Compound  Space group  System  Functional  Remark  Result  observed
Au3Bi(100) slab  Pmmn  4.6 Å thick layer  DFT-PBEsol  doubtful: it includes the strain energy of another functional's geometry  surface energy 0.93 J/m2  -
Hf3Zr2CN4  Cm  neutral Hf vacancy defect (site 2 of 3), 30 atoms/cell  DFT-PBEsol  -  density of states within about 0.4 eV of the Fermi level 0.217 states/eV per atom  -
TaMoS2Se2  P3m1  Cl at the Se position (next to 3 Mo), 1 in every 8 substituted  SCAN  -  density of states within about 0.4 eV of the Fermi level 0.455 states/eV per atom  -
BaZrAl4Si4  P2/m  -  RPBE  doubtful: it includes the strain energy of another functional's geometry  formation energy -0.16 eV/atom  -
wurtzite AlAs  P63mc  (10-10) surface, 13.9 Å film  DFT-HSE06  -  ionization energy 5.76 eV  AlAs (F-43m): ionisation energy = 6 eV
W2MoS4Se2  -  Fe at the W position (next to 6 S) in a sheet, doped with 16.7% iron  DFT-r2SCAN  -  height between the outermost atoms 3.396 Å; mean distance from the doped site to its 6 nearest neighbours 2.305 Å; change in area per atom 0.005 %  -
PdNiGeSi  P21/m  -  AM05  doubtful: it includes the strain energy of another functional's geometry  formation energy -0.51 eV/atom  -
CuNi2I6  C2/m  nanosheet, 1L  r2SCAN+rVV10  not the ground state  work function 5.68 eV  -
LaIn3  Pm-3m  (111) surface, 8.2 Å film  DFT-PBEsol  -  surface energy 0.87 J/m2  -
ordered MgS0.8Te0.2  I-4m2  -  DFT-PBEsol  -  volume 24.4 Å³/atom  -
Ti2WMoSi4  Pmm2  Pb substituting for Ti (next to 6 Si, 2 Ti and 4 W), 1 in 8  DFT-PBEsol  -  lattice constant a 3.054 Å; lattice constant b 8.017 Å; lattice constant c 4.813 Å; mean distance from the doped site to its 12 nearest neighbours 2.881 Å; change in volume per atom 2.829 %  -
Sc5InN6  Cmmm  -  vdW-DF-cx  -  hole mass (harmonic mean over directions) 0.333 m_e  -
ordered In0.2Ga0.8P(100) slab  Imm2  4.0 Å thick layer  PET-OMAD-S (machine-learned potential)  -  surface energy 0.68 J/m2  -
HfSeTe  P3m1  nanosheet, 1L  DFT (LDA)  doubtful: it includes the strain energy of another functional's geometry  formation energy -0.99 eV/atom  -
SrMg  Pm-3m  (110) surface, 11.8 Å film  DFT-PBE  -  mean distance to the nearest neighbour 3.494 Å; distance between the film's outermost nuclei 9.084 Å; shortest distance between two atoms 3.469 Å  -
L11 NiCu  -  -  SevenNet-l3i5 (machine-learned potential)  -  volume 11.2 Å³/atom  -